Formula  Functional  Remark  Result
F$\bar{4}$3m ThNiSn(110) grown on F$\bar{4}$3m InP(110)  r2SCAN+rVV10  -  work of separation 1.69 J/m²; shortest film–substrate distance 2.31 Å; interface dipole Δ -1.09 eV
Immm CsO(011) grown on P6$_{3}$/mmc MoTe$_{2}$(0001)  r2SCAN+rVV10  -  work of separation 0.296 J/m²; shortest film–substrate distance 3.77 Å; interface dipole Δ -2.41 eV
Rh(001) on MoN(10−10) (δ-MoN structure)  r2SCAN+rVV10  -  work of separation 3.86 J/m²; W$_{adh}$ (upper limit 2 × metal surface energy) 3.86 J/m²; contact angle (CA) 75.2 deg; interfacial distance 1.63 Å
two-layer CoTe slab  r2SCAN+rVV10  this method failed a lab check: work of separation  work of separation 0.346 J/m²
R$\bar{3}$m NaHoS$_{2}$(10$\bar{1}$4) grown on P2$_{1}$/c TaON(111)  r2SCAN+rVV10  -  work of separation 0.820 J/m²; shortest film–substrate distance 2.25 Å; interface dipole Δ -0.590 eV
R3m InGaZnO$_{4}$(11$\bar{2}$0) grown on R$\bar{3}$c ScBO$_{3}$(10$\bar{1}$1)  r2SCAN+rVV10  -  work of separation 1.24 J/m²; shortest film–substrate distance 1.88 Å; interface dipole Δ 0.377 eV
Cmcm ScSi(010) on I-42d ZnSnAs2(110)  r2SCAN+rVV10  this method failed a lab check: work of separation  work of separation 1.42 J/m²
Pnma CaMnO$_{3}$(001) grown on P$\bar{4}$3m Cu$_{3}$VS$_{4}$(110)  r2SCAN+rVV10  -  work of separation 0.992 J/m²; shortest film–substrate distance 1.94 Å; interface dipole Δ 0.406 eV
Cc Cu$_{2}$SnS$_{3}$(010) grown on Pnma GdGaO$_{3}$(100)  r2SCAN+rVV10  -  work of separation 1.24 J/m²; shortest film–substrate distance 2.09 Å; interface dipole Δ 1.26 eV
Im$\bar{3}$m Na(110) grown on Pbam Ti$_{9}$Se$_{2}$(100), fit 3  r2SCAN+rVV10  -  work of separation 1.24 J/m²; shortest film–substrate distance 3.06 Å; contact potential difference -0.948 eV
P6$_{3}$/mmc Na$_{3}$Sb(10$\bar{1}$0) grown on C2/c Y$_{2}$SiO$_{5}$(11$\bar{1}$)  r2SCAN+rVV10  -  work of separation 0.954 J/m²; shortest film–substrate distance 2.20 Å; interface dipole Δ 0.271 eV
R$\bar{3}$m RbNdO$_{2}$(10$\bar{1}$4) grown on Fd$\bar{3}$m Ge(111)  r2SCAN+rVV10  -  work of separation 0.960 J/m²; shortest film–substrate distance 1.83 Å; interface dipole Δ -2.67 eV
Pm$\bar{3}$m Pd$_{3}$Sn(111) grown on P6$_{3}$/mmc Ru(0001)  r2SCAN+rVV10  -  work of separation 4.00 J/m²; shortest film–substrate distance 2.78 Å; contact potential difference -0.241 eV
P-3m1 MgCl2(0001) on Pnnm RuAs2(001)  r2SCAN+rVV10  -  work of separation 0.234 J/m²; shortest film–substrate distance 3.01 Å; interface dipole Δ -0.725 eV
Fm$\bar{3}$m AcH$_{2}$(110) grown on F$\bar{4}$3m GaAs(110)  r2SCAN+rVV10  this method failed a lab check: work of separation  work of separation 1.75 J/m²
Fd$\bar{3}$m La$_{2}$Hf$_{2}$O$_{7}$(110) grown on P31c Si$_{3}$N$_{4}$(10$\bar{1}$0)  r2SCAN+rVV10  -  work of separation 1.86 J/m²; shortest film–substrate distance 1.59 Å; interface dipole Δ -1.39 eV